the reaction SiHCl* → SiH* + Cl* on Si/Ti-terminated Ti5Si3(0001) | optB88-vdW//rev-vdW-DF2 (remark: the same calculation in rev-vdW-DF2 missed its lab check; the program warned about an electronic state; no saddle, and the path may rise further) | energy of the proposed path's top above the adsorbed reactant: 0.12 eV
Ir(acac)(CO)$_{2}$* = Ir(CO)$_{2}$* + acac* on Ir(111) (Al precoverage 11.2 nm⁻²), 1.61 nm² cell, acac: acetylacetonate | optB88-vdW//rev-vdW-DF2 (remark: the same calculation in rev-vdW-DF2 missed its lab check on clean surfaces' barriers; the surface itself rearranges; a bond is so stretched that an adsorbate may be little more than its pieces; the layer rearranges into a higher form than its reference, and a lower one may exist; it may split as it lands; the search may have missed a lower arrangement of the layer; no saddle was found on the path) | energy of the proposed path's top above the adsorbed reactant: 0.06 eV
the reaction BHI2* → BHI* + I* on Mo(110) | optB88-vdW//rev-vdW-DF2 (remark: the same calculation in rev-vdW-DF2 missed its lab check; no saddle, as the path falls straight to the products; further bonds break past the saddle) | energy of the proposed path's top above the adsorbed reactant: 0.08 eV | energy of the proposed path's top relative to the gas-phase reactant: -1.29 eV
O$_{3}$(ads) → O$_{2}$(ads) + O(ads) on Ru(10$\bar{1}$5) at an O precoverage of 8.9 nm⁻², surface cell area 1.35 nm² | r²SCAN+rVV10//rev-vdW-DF2 (remark: the same calculation in rev-vdW-DF2 missed its lab check on clean surfaces' barriers; an adsorbed state may be short-lived; it may split as it lands; the layer rearranges into a higher form than its reference, and a lower one may exist; the search may have missed a lower arrangement of the layer; the barrier may be far too high, as the top wasn't joined to the reactant; no saddle, as the path falls straight to the products) | energy of the proposed path's top above the adsorbed reactant: 0.41 eV
the reaction Mo(PF3)2* → Mo(PF3)* + PF3* on Mo/Si-terminated tetragonal MoSi2(110) | RPBE//rev-vdW-DF2 (remark: a ligand is bound by another atom than usual; no saddle was found on the path) | energy of the proposed path's top above the adsorbed reactant: 0.08 eV
dissociation of adsorbed SiH$_{2}$I$_{2}$ into adsorbed SiH$_{2}$I and I on Cl-covered, Si-terminated tetragonal WSi$_{2}$(112) (8.0 Cl nm⁻²), surface cell area 1.24 nm² | optB88-vdW//rev-vdW-DF2 (remark: the same calculation in rev-vdW-DF2 missed its lab check on clean surfaces' barriers; the surface itself rearranges; the layer rearranges into a lower form than its reference; the layer has a lower arrangement that the search missed; counts from the reactant's rearranged layer; the top may be too high, as its layer is in a higher form than the reactant's; may include a further rebuilding of the surface; no saddle, and the path may rise further) | energy of the proposed path's top above the adsorbed reactant: 2.63 eV
Co(CH$_{2}$CHCH$_{2}$)(CO)$_{3}$(ads) → Co(CH$_{2}$CHCH$_{2}$)(CO)$_{2}$(ads) + CO(ads) on CoSi$_{2}$(111) (Si termination, I precoverage 6.1 nm⁻²), surface cell area 1.49 nm² | optB88-vdW//rev-vdW-DF2 (remark: the same calculation in rev-vdW-DF2 missed its lab check on clean surfaces' barriers; the barrier may be far too high, as the path may not begin at the reactant's lowest pose; the layer rearranges into a higher form than its reference, and a lower one may exist; the search may have missed a lower arrangement of the layer; no saddle was found on the path) | energy of the proposed path's top above the adsorbed reactant: 1.16 eV | energy of the proposed path's top relative to the gas-phase reactant: 0.56 eV
decomposition of Al(CH$_{3}$)$_{2}$* to Al(CH$_{3}$)* + CH$_{3}$* on C-covered Al/Rh-terminated RhAl(110) at 8.9 C/nm², surface cell area 1.01 nm² | rev-vdW-DF2 (remark: this method missed its lab check on clean surfaces' barriers; the surface itself rearranges; the layer rearranges into a lower form than its reference; the layer has a lower arrangement that the search missed; counts from the reactant's rearranged layer; the top may be too high, as its layer is in a higher form than the reactant's; may include a further rebuilding of the surface; the layer is metastable; no saddle, and the path may rise further) | energy of the proposed path's top above the adsorbed reactant: 0.36 eV | energy of the proposed path's top above the separately adsorbed products: 0.83 eV
dissociation of adsorbed AlCl₃ into adsorbed AlCl₂ and Cl on Al/Co-terminated CoAl(110) at a preadsorbed Co coverage of 17.6 nm⁻², 0.91 nm² cell | rev-vdW-DF2 (remark: this method missed its lab check on clean surfaces' barriers; an adsorbed state may be short-lived; it may split as it lands; no saddle was found on the path; further bonds break past the saddle) | energy of the proposed path's top above the adsorbed reactant: 0.25 eV
decomposition of Al(CH$_{3}$)$_{2}$Cl* to Al(CH$_{3}$)Cl* + CH$_{3}$* on CH$_{2}$CHCH$_{2}$-covered Al/Ir-terminated IrAl(110) at 2.9 CH$_{2}$CHCH$_{2}$/nm², surface cell area 1.02 nm² | rev-vdW-DF2 (remark: this method missed its lab check on clean surfaces' barriers; no saddle, and the path may rise further) | energy of the proposed path's top above the adsorbed reactant: 0.36 eV | energy of the proposed path's top relative to the gas-phase reactant: -1.40 eV
elementary step Al(C$_{2}$H$_{5}$)$_{3}$* ⟶ Al(C$_{2}$H$_{5}$)$_{2}$* + C$_{2}$H$_{5}$* on RuAl(100) (Al termination) precovered with 1.9 PF$_{3}$/nm², surface cell area 1.07 nm² | RPBE//rev-vdW-DF2 (remark: an adsorbed state may be short-lived; no saddle, and the path may rise further) | energy of the proposed path's top above the adsorbed reactant: 0.50 eV
elementary step SiH$_{3}$CH$_{3}$* → SiH$_{2}$CH$_{3}$* + H* on the Si termination of NbSi$_{2}$(10$\bar{1}$2) at 9.1 nm⁻² Cl precoverage, surface cell area 1.53 nm² | RPBE//rev-vdW-DF2 (remark: the surface itself rearranges; an adsorbed state may be short-lived; the layer has a lower arrangement that the search missed; the layer rearranges into a higher form than its reference, and a lower one may exist; the search may have missed a lower arrangement of the layer; may include a further rebuilding of the surface; the barrier may be far too high, as the top wasn't joined to the reactant; getting through the layer probably has a higher barrier; no saddle, as the path falls straight to the products; the reactant is unbound in this method, so this means little) | energy of the proposed path's top above the adsorbed reactant: 0.90 eV
the reaction Al(CH3CH(CH2)CH3)(CH3)* → Al(CH3)* + CH3CH(CH2)CH3* on Al-terminated D023-ZrAl3(110) | optB88-vdW//rev-vdW-DF2 (remark: the same calculation in rev-vdW-DF2 missed its lab check; no saddle, as the path falls straight to the products; the top lies below the separated reactants or products) | energy of the proposed path's top above the adsorbed reactant: -0.02 eV
dissociation step MoN(PF$_{3}$)(ad) → MoN(ad) + PF$_{3}$(ad) on β-Mo$_{2}$N(001) with mixed Mo/N termination | r²SCAN+rVV10//rev-vdW-DF2 (remark: the same calculation in rev-vdW-DF2 missed its lab check; a ligand is bound by another atom than usual; no saddle was found on the path) | energy of the proposed path's top above the adsorbed reactant: 0.59 eV
bond-breaking step Ti(CH$_{3}$)$_{2}$* → Ti(CH$_{3}$)* + CH$_{3}$* on C54-TiSi$_{2}$(131) (a < b < c) terminated in Si/Ti | RPBE//rev-vdW-DF2 (remark: the surface itself rearranges; no saddle was found on the path) | energy of the proposed path's top above the adsorbed reactant: 1.27 eV
the reaction cyclo[CH(SiH3)CHCHCHCH]* → cyclo[CH(SiH2)CHCHCHCH]* + H* on Si-terminated Mo5Si3(110) | optB88-vdW//rev-vdW-DF2 (remark: the same calculation in rev-vdW-DF2 missed its lab check; it probably has a faster way to split; no saddle was found on the path) | energy of the proposed path's top above the adsorbed reactant: 0.14 eV | energy of the proposed path's top relative to the gas-phase reactant: -1.49 eV
the reaction Ni(CO)4* → Ni(CO)3* + CO* on Al-terminated NiAl(100) | optB88-vdW//rev-vdW-DF2 (remark: the same calculation in rev-vdW-DF2 missed its lab check; it probably has a faster way to split; no saddle, as the path falls straight to the products) | energy of the proposed path's top above the adsorbed reactant: 0.00 eV | energy of the proposed path's top relative to the gas-phase reactant: -2.21 eV
rearrangement of Hf(NH)F₄* into Hf(HF)NF₃* on the Hf/N termination of HfN(100) | RPBE//rev-vdW-DF2 (remark: no saddle, and the path may rise further) | energy of the proposed path's top above the adsorbed reactant: 3.33 eV
the reaction (CH3)2NNH2* → N(CH3)2* + NH2* on Pt(111) | RPBE//rev-vdW-DF2 (remark: no saddle was found on the path) | energy of the proposed path's top above the adsorbed reactant: 0.77 eV | energy of the proposed path's top relative to the gas-phase reactant: 0.16 eV
the reaction Al(C2H5)2Cl* → Al(C2H5)Cl* + C2H5* on Al/Cu-terminated η2-CuAl(001) (axes b < c < a) | optB88-vdW//rev-vdW-DF2 (remark: the same calculation in rev-vdW-DF2 missed its lab check; no saddle was found on the path) | energy of the proposed path's top above the adsorbed reactant: 0.10 eV | energy of the proposed path's top relative to the gas-phase reactant: -1.75 eV